Simulation summary

[PET-OMat-S (machine-learned potential)] BaSrMg2In6 (space group C222): bulk modulus B_0 = 34 GPa
[PBEsol] Rb4SeTe (space group R-3m): bulk modulus B_0 = 14 GPa
[PET-MAD-S 1.6 (machine-learned potential)] FrLiHgS2 (space group I-4m2): bulk modulus B_0 = 27 GPa
[PET-MAD-S 1.6 (machine-learned potential)] La3RhPt2Sn3 (space group P-62m): bulk modulus B_0 = 86 GPa
[r²SCAN] Y2RhPd (space group I4/mmm): bulk modulus B_0 = 106 GPa
[PET-OMAD-S (machine-learned potential)] Rh3Pt5 (space group I4/mmm): bulk modulus B_0 = 267 GPa
[MACE-MPA-0 (machine-learned potential)] Ta2NbCo2Cu (space group I4/mmm): bulk modulus B_0 = 176 GPa
[MACE-MPA-0 (machine-learned potential)] Ba2Mg2ScBi4 (space group C2/m): bulk modulus B_0 = 35 GPa